Calculated properties

Ba2LaTaO6 (barium lanthanum tantalum oxide) (P21/c) by r²SCAN → magnetic moment per atom 0.00 μB/atom
Co3Ag3Sb4 (Pm) by r2SCAN+rVV10 (remark: the magnetic order is undecided) → magnetic moment per atom 0.00 μB/atom
BaFeCo8Si4 (barium iron cobalt silicide) (I4/mcm) by r²SCAN → magnetic moment per atom 0.85 μB/atom
Sc2Si5Sb3 (R3m) by r2SCAN+rVV10 → magnetic moment per atom 0.00 μB/atom
Mn2Ni2GeSi (Pmc21) by r²SCAN → magnetic moment per atom 1.05 μB/atom
Mn3Ga2Si4 (manganese gallium silicide) (Cmcm) by GGA-PBEsol → magnetic moment per atom 0.00 μB/atom
AgPSe (Pnma) by r2SCAN+rVV10 → magnetic moment per atom 0.00 μB/atom
intermetallic V3Sn (Cmcm) by r²SCAN (remark: the magnetic order is undecided) → magnetic moment per atom 0.00 μB/atom
Ba3YInSb4 (P212121) by r²SCAN → magnetic moment per atom 0.00 μB/atom
Ag4RuO5 (silver ruthenium oxide) (C2/c) by r²SCAN → magnetic moment per atom 0.00 μB/atom
BiOsO4 (bismuth osmium oxide) (Cmcm) by HSE → magnetic moment per atom 0.00 μB/atom
SrCoSb2S5 (P212121) by r²SCAN → magnetic moment per atom 0.00 μB/atom
ZrVGe2 (zirconium vanadium germanide) (Immm) by r²SCAN → magnetic moment per atom 0.00 μB/atom
CaMn2As2 (calcium manganese arsenide) (P-3m1) by r²SCAN → magnetic moment per atom 0.00 μB/atom
ZnSO3·5H2O (P1) by r2SCAN+rVV10 → magnetic moment per atom 0.00 μB/atom
TiGeO4 (Cmmm) by r²SCAN → magnetic moment per atom 0.00 μB/atom